{"formula": "MgAu2SiTe4", "sg": "I-42m", "xc": "mBJ", "hole mass (harmonic mean over directions) [m_e]": 0.185}
{"formula": "monoclinic Zn₂Cd₂SeS₃", "sg": "C2", "xc": "DFT (PBEsol)", "hole mass (harmonic mean over directions) [m_e]": 0.292, "shear modulus (Hill average) [GPa]": 23.79, "Young's modulus (Hill average) [GPa]": 63.75, "Poisson's ratio (Hill average)": 0.340, "longitudinal speed of sound in a polycrystal [km/s]": 4.482}